Calculated properties

We ran r2SCAN+rVV10 on amorphous Al23.5Zr13.8O62.8 (remark: a learned potential made the glass) and found that its glass-limit thermal conductivity at 300 K from Cahill's formula is 1.3 W/(m K), its Cahill–Pohl κ_min in the high-temperature limit is 1.6 W/(m K), its longitudinal sound velocity is 6.96 km s⁻¹ and its shear wave speed is 3.71 km s⁻¹.
When amorphous As21S79 is calculated with r2SCAN+rVV10 (remark: a learned potential made the glass; its conductivities tend to be high), the glass-limit thermal conductivity at 300 K from Cahill's formula is 0.30 W/(m K), the Cahill–Pohl κ_min in the high-temperature limit is 0.31 W/(m K), the longitudinal sound velocity is 2.42 km s⁻¹ and the shear wave speed is 1.24 km s⁻¹.
When amorphous GeSbTeSe (atomic ratio Ge:Sb:Te:Se = 10:55:26:9) is calculated with r2SCAN+rVV10 (remark: a learned potential made the glass; its conductivities tend to be high), the glass-limit thermal conductivity at 300 K from Cahill's formula is 0.27 W/(m K), the Cahill–Pohl κ_min in the high-temperature limit is 0.28 W/(m K), the longitudinal sound velocity is 2.41 km s⁻¹ and the shear wave speed is 1.33 km s⁻¹.
We ran r2SCAN+rVV10 on glassy 66SnO₂·20SiO₂·14MgO (remark: a learned potential made the glass) and found that its glass-limit thermal conductivity at 300 K from Cahill's formula is 1.0 W/(m K), its Cahill–Pohl κ_min in the high-temperature limit is 1.1 W/(m K), its longitudinal sound velocity is 5.37 km s⁻¹ and its shear wave speed is 2.87 km s⁻¹.
When amorphous In18.5Ga12.3Sn7.7O61.5 is calculated with r2SCAN+rVV10 (remark: a learned potential made the glass), the glass-limit thermal conductivity at 300 K from Cahill's formula is 0.96 W/(m K), the Cahill–Pohl κ_min in the high-temperature limit is 1.1 W/(m K), the longitudinal sound velocity is 5.21 km s⁻¹ and the shear wave speed is 2.65 km s⁻¹.
When amorphous Al20.6Hf15Sr1.9O62.6 is calculated with r2SCAN+rVV10 (remark: a learned potential made the glass), the glass-limit thermal conductivity at 300 K from Cahill's formula is 1.1 W/(m K), the Cahill–Pohl κ_min in the high-temperature limit is 1.2 W/(m K), the longitudinal sound velocity is 5.65 km s⁻¹ and the shear wave speed is 2.99 km s⁻¹.
We ran r2SCAN+rVV10 on amorphous Hf–La–O–N (26.2 at.% Hf, 12.9 at.% La, 39 at.% O and 21.9 at.% N) (remark: a learned potential made the glass) and found that its glass-limit thermal conductivity at 300 K from Cahill's formula is 0.79 W/(m K), its Cahill–Pohl κ_min in the high-temperature limit is 0.86 W/(m K), its longitudinal sound velocity is 4.51 km s⁻¹ and its shear wave speed is 2.33 km s⁻¹.
When amorphous SbTeSe (atomic ratio Sb:Te:Se = 40:28:32) is calculated with r2SCAN+rVV10 (remark: a learned potential made the glass; its conductivities tend to be high), the glass-limit thermal conductivity at 300 K from Cahill's formula is 0.24 W/(m K), the Cahill–Pohl κ_min in the high-temperature limit is 0.25 W/(m K), the longitudinal sound velocity is 2.23 km s⁻¹ and the shear wave speed is 1.16 km s⁻¹.
We ran r2SCAN+rVV10 on amorphous Al18.2Ti18.2O63.6 (remark: a learned potential made the glass) and found that its glass-limit thermal conductivity at 300 K from Cahill's formula is 1.4 W/(m K), its Cahill–Pohl κ_min in the high-temperature limit is 1.8 W/(m K), its longitudinal sound velocity is 7.40 km s⁻¹ and its shear wave speed is 3.96 km s⁻¹.
We ran r2SCAN+rVV10 on amorphous Si–O–N (38.6 at.% Si, 30.1 at.% O and 31.3 at.% N) (remark: a learned potential made the glass) and found that its glass-limit thermal conductivity at 300 K from Cahill's formula is 1.4 W/(m K), its Cahill–Pohl κ_min in the high-temperature limit is 1.9 W/(m K), its longitudinal sound velocity is 8.15 km s⁻¹ and its shear wave speed is 4.82 km s⁻¹.
When amorphous Ge50Te30Se20 is calculated with r2SCAN+rVV10 (remark: a learned potential made the glass; its conductivities tend to be high), the glass-limit thermal conductivity at 300 K from Cahill's formula is 0.34 W/(m K), the Cahill–Pohl κ_min in the high-temperature limit is 0.34 W/(m K), the longitudinal sound velocity is 2.74 km s⁻¹ and the shear wave speed is 1.51 km s⁻¹.
We ran r2SCAN+rVV10 on amorphous Hf17Ta8Si7O68 (remark: a learned potential made the glass) and found that its glass-limit thermal conductivity at 300 K from Cahill's formula is 0.84 W/(m K), its Cahill–Pohl κ_min in the high-temperature limit is 0.92 W/(m K), its longitudinal sound velocity is 4.34 km s⁻¹ and its shear wave speed is 2.41 km s⁻¹.